DFT results

Task: estimate the r²SCAN result for TaSrNO2 [Pmc2_1].
Answer: cell volume per atom 13.3 Å3/atom

Q: What does PET-OMAD-S (machine-learned potential) give for Nb4Mo3Ir [Pmmm]?
A: The cell volume per atom is 16.2 Å3/atom.

Task: estimate the GGA-PBEsol result for SnPbMg2Te4 [P2/m].
Answer: cell volume per atom 29.2 Å3/atom

Task: estimate the r²SCAN result for Zn2Ti3O [P4_132].
Answer: cell volume per atom 13.1 Å3/atom